Crystal  System  Functional  Remark  Result
gas-phase reaction SiH3(CF3) → SiH2 + CHF3  -  CCSD(T)//PBE0-D3(BJ)  the same calculation in ωB97M-V missed its lab check  Δ‡H at 298 K (one step) 302.5 kJ/mol
gas-phase reaction MoO2Br2 + Si(OH)(CH3)(OSiH3)2 → MoO2(OSi(CH3)(OSiH3)2)Br + HBr  second reactant: a molecular model of a silanol beside a methyl; surface modeled: a low-k organosilicate  ωB97X-D3(BJ)  -  S(TS) − S(separated reactants) at 298 K and 1 bar on the singlet spin surface -219.0 J/(mol K); ΔE$_{ZPE}$ (singlet TS minus separated reactants) -7.4 kJ/mol
loss of Cl⁻ from IrCl(OH) on gas-phase electron attachment to leave neutral Ir(OH)  -  B2GP-PLYP-D3(BJ)//ωB97X-D3(BJ)  not checked against measurements  0 K thermochemical threshold energy 0.45 eV
reaction Ni(acac)2* → Ni(CH3C(O)CC(CH3)O)(acac)* + H* on Al/Ni-terminated NiAl(110) precovered with 1.8 acac per nm²  1.64 nm² cell, acac: acetylacetonate  rev-vdW-DF2  this method missed its lab check on clean surfaces' barriers  activation energy (E$_{a}$) relative to the adsorbed reactant state 0.98 eV; apparent activation energy relative to the gas-phase reactant -0.64 eV
hafnon (HfSiO$_{4}$)  Si vacancy (VSi), charge -2, spin 1, about C2 symmetry, nucleus: Hf with 8 O at 1.98 to 2.42 Å, 2.13 Å from the atom with the most spin, mean of 2 alike  HSE  this charge is never the stable one; the isotropic part lacks core polarization  A$_{iso}$(¹⁷⁷Hf) -0.07 MHz; axial hyperfine constant b of hafnium-177 with A∥ = a + 2b 0.75 MHz
ionization of [Hf(H$_{3}$SiO$_{4}$)(OH)$_{3}$(H$_{2}$O)$_{2}$] in water to its conjugate base [Hf(H$_{3}$SiO$_{4}$)(OH)$_{4}$(H$_{2}$O)]⁻ and H⁺  ligand, in any protonation state: silicate  r²SCAN-D4/SMD//B3LYP-D4 with 12 explicit outer waters  the same calculation in ωB97M-V/SMD missed its lab check; the method's mean absolute error on like measurements is 2.6 log units  pKa value at 25 °C 4.0
gaseous Co(CO)3(NO)⁺  doublet, cation of: tricarbonyl(nitrosyl)cobalt  ωB97X-D3(BJ)  -  zero-point energy 0.825 eV
initially bare Si0.5Ge0.5(100), with buckled dimers (p(2×2)), after adsorbing 3.3 Br per nm²  A = 1.23 nm² per surface cell  r²SCAN+rVV10  one random arrangement of the alloy  N$_{broken}$ (back bonds, per cell) 0.0
amorphous In-Ga-Zn-O (In:Ga:Zn = 2:3:1)  Ga atom (bonded to 5 O and 1 H; to 4 O without the defect; 1.87 Å from the defect) at interstitial H (charge -1; as H on metal; nearest metals Zn at 1.6 Å, Ga at 1.9 Å, Zn at 2.3 Å, Ga at 2.8 Å and Ga at 3.0 Å)  r²SCAN  not checked against measurements; a learned potential made the glass; usually not the lowest form at this charge; without the cell's charged background, about 0.2 eV higher per unit of positive charge; with the core hole its sign may differ  Ga 1s XPS binding energy shift (initial-state approximation) referenced to the mean of all Ga sites in the defect-free film 0.21 eV; initial-state Ga 1s core-level binding energy shift relative to the same atom in the defect-free structure -0.14 eV
reaction Mo(PhEt)2* → Mo(cyclo[C(CHCH3)CHCHCHCHCH])(PhEt)* + H* on Mo(110) precovered with 9.1 O per nm²  1.75 nm² cell, PhEt: ethylbenzene  rev-vdW-DF2  this method missed its lab check on clean surfaces' barriers  reverse activation barrier from the separately adsorbed products 2.43 eV
β-Si3N4(0001) with 6.0 NH2 and 6.0 NH per nm²  band of the N-H stretch of hydrogen-bonded NH bonded to two Si (the higher in wavenumber of 2 such; one mode per cell) at the reacting site after the step N-H* + SiMe3Cl → N-SiMe2Cl* + CH4, 1.5 nm² cell  r²SCAN+rVV10  such values missed their lab check in r2SCAN+rVV10; the product may have lower forms  harmonic vibrational frequency 3319 cm⁻¹; harmonic frequency ω of the deuterated analog (D for H) 2425 cm⁻¹
the reaction SiFI3* → SiI3* + F* on Si-terminated C49-TiSi2(021) (axes a < c < b)  -  rev-vdW-DF2  not checked against measurements; the surface itself rearranges; an adsorbate has partly split  surface reaction energy ΔE, each adsorbate in its own cell -0.95 eV